Computed values

crystal, case, theory, remark, electric field in the film perpendicular to the interfaces (positive in the polarisation direction) [MV/cm]
hexagonal wurtzite AlN(0001) slab between the Ti-terminated (111) surfaces of two TiN electrodes shorted together, "8-cation-layer monodomain film, abrupt interfaces, NaCl-type TiN strained to match", r2SCAN+rVV10, not checked against measurements; sensitive to spin, 2.1
hexagonal wurtzite Al₀.₆₇Sc₀.₃₃N(0001) slab between the Ti-terminated (111) surfaces of two TiN electrodes shorted together, "monodomain ordered-alloy ferroelectric (zigzag minority-cation chains) 6 cation layers thick, B1 TiN constrained to its in-plane lattice, abrupt interfaces", LDA on r2SCAN+rVV10 geometries, not checked against measurements; the electrode is strained by up to 5.6%; the film is so thin that its interfaces distort its middle; a band edge may be pinned at the Fermi level, 9.9
shorted MIM capacitor with a wurtzite AlN(0001) dielectric and Al(001) electrodes, "t_FE = 8 cation layers, Al (FCC) strained to match the FE, single domain, abrupt metal/FE interfaces", TASK on r2SCAN+rVV10 geometries, not checked against measurements; an electrode reconstructed, 0.6
tetragonal (P4mm) BaTiO₃(001) sandwiched between short-circuited Ag(001) electrodes, "17 cation planes thick, ending in TiO2, fcc Ag strained to fit the film, abrupt single-domain model", RPBE on r2SCAN+rVV10 geometries, "not checked against measurements; sensitive to the k-mesh; sensitive to spin; carriers spilled into the film in r2SCAN+rVV10, so barriers and fields reflect a pinned band edge, not the interface", -0.2